DFT results

Hg2GeTe4 (space group I-42m, #121) | r2SCAN+rVV10 | crystallographic density Dx: 6.87 g/cc | ΔE vs. competing phases: 23 meV atom⁻¹ | cohesive energy: 2.33 eV per atom
KCoIO6 (space group P312) | r2SCAN+U | crystallographic density Dx: 4.10 g/cc | ΔE vs. competing phases: 19 meV atom⁻¹
Ca2HfTiO6 (space group R3, #146) | r2SCAN meta-GGA | crystallographic density Dx: 5.23 g/cc | ΔE vs. competing phases: 48 meV atom⁻¹ | cohesive energy: 6.73 eV per atom
BSF (space group Cm, #8) | rev-vdW-DF2 | crystallographic density Dx: 1.93 g/cc
Li7Fe2O9 (space group P1, #1) | r2SCAN+U | crystallographic density Dx: 3.42 g/cc
La2YScO6 (space group R3, #146) | r2SCAN meta-GGA | crystallographic density Dx: 5.78 g/cc | ΔE vs. competing phases: 47 meV atom⁻¹ | cohesive energy: 7.06 eV per atom
Cu2O(SO4) (space group C2/m, #12) | r2SCAN+rVV10 | crystallographic density Dx: 4.25 g/cc | ΔE vs. competing phases: 23 meV atom⁻¹ | cohesive energy: 4.32 eV per atom; vs measured: density 4.16 g/cm³ (dolerophanite, single crystal, calculated from X-ray cell)
Cs3Ac2Cl9 (space group P321, #150) | DFT (PBE) | crystallographic density Dx: 3.16 g/cc | ΔE vs. competing phases: 76 meV atom⁻¹ | cohesive energy: 3.87 eV per atom
La2MnGaO6 (space group P21/c, #14) | r2SCAN+rVV10 | crystallographic density Dx: 6.94 g/cc | ΔE vs. competing phases: 23 meV atom⁻¹ | cohesive energy: 6.24 eV per atom
Pb2Ge5O12 (space group R-3, #148) | r2SCAN+rVV10 | crystallographic density Dx: 5.86 g/cc | cohesive energy: 4.88 eV per atom
WO2Br2 (space group Fmm2, #42) | r2SCAN+rVV10 | crystallographic density Dx: 5.62 g/cc | ΔE vs. competing phases: -27 meV atom⁻¹ | cohesive energy: 4.97 eV per atom
Ba13Ni2Zn4 (space group Immm, #71) | r2SCAN meta-GGA | crystallographic density Dx: 4.06 g/cc | cohesive energy: 2.22 eV per atom | DOS(EF): 0.68 per eV per atom
Li9Zn9Pb2 (space group I-4) | r2SCAN meta-GGA | crystallographic density Dx: 5.71 g/cc | ΔE vs. competing phases: 27 meV atom⁻¹ | cohesive energy: 1.88 eV per atom | DOS(EF): 0.20 per eV per atom
Lu3FeIr5 (space group Imma, #74) | DFT-LDA | crystallographic density Dx: 17.54 g/cc | DOS(EF): 0.75 per eV per atom
ilmenite-type MnGeO3 (space group R-3) | r2SCAN+rVV10 | crystallographic density Dx: 5.63 g/cc | ΔE vs. competing phases: -11 meV atom⁻¹ | cohesive energy: 5.15 eV per atom; vs measured: MnGeO3 (orthopyroxene, Pbca): density 4.777 g/cm³ (calculated from lattice constants, X-ray diffraction)
Na2Ag2SnO4 (space group C2/m, #12) | r2SCAN meta-GGA | crystallographic density Dx: 5.38 g/cc | ΔE vs. competing phases: 145 meV atom⁻¹ | cohesive energy: 3.69 eV per atom
fct FePt | r2SCAN meta-GGA | crystallographic density Dx: 14.98 g/cc | ΔE vs. competing phases: -49 meV atom⁻¹ | cohesive energy: 5.51 eV per atom | DOS(EF): 0.62 per eV per atom; vs measured: FePt (tetraferroplatinum, P4/mmm): density 15.07 g/cm³
W9O24Cl5 (space group P2) | r2SCAN meta-GGA | crystallographic density Dx: 4.41 g/cc | ΔE vs. competing phases: 49 meV atom⁻¹ | cohesive energy: 5.94 eV per atom
Li2TiSiO5 (space group P-1, #2) | r2SCAN meta-GGA | crystallographic density Dx: 2.93 g/cc | cohesive energy: 5.86 eV per atom
Nb7Cu (space group R-3m, #166) | r2SCAN meta-GGA | crystallographic density Dx: 8.54 g/cc | ΔE vs. competing phases: 92 meV atom⁻¹ | cohesive energy: 6.03 eV per atom | DOS(EF): 1.07 per eV per atom
cubic perovskite KMnF3 (space group Pm-3m, #221) | r2SCAN+U | crystallographic density Dx: 3.39 g/cc | ΔE vs. competing phases: -28 meV atom⁻¹; vs measured: density 3.38 g/cm³ (perovskite, X-ray density)
CuSO4 (space group P-1, #2) | r2SCAN meta-GGA | crystallographic density Dx: 3.46 g/cc | ΔE vs. competing phases: 13 meV atom⁻¹ | cohesive energy: 4.24 eV per atom; vs measured: CuSO4 (Pnma): cohesive energy 2385.2 kJ/mol (298 K); CuSO4 (chalcocyanite, Pnma): density 3.902 g/cm³ (synthetic, from X-ray cell)
MgAl2H8 (space group C2, #5) | vdW-DF-cx | crystallographic density Dx: 1.21 g/cc | ΔE vs. competing phases: 80 meV atom⁻¹; vs measured: MgAl2H8 (P-3m1): density 1.1 g/cm³
Ti3NbAl2 (space group P-3m1, #164) | r2SCAN meta-GGA | crystallographic density Dx: 4.85 g/cc | cohesive energy: 4.97 eV per atom | DOS(EF): 0.96 per eV per atom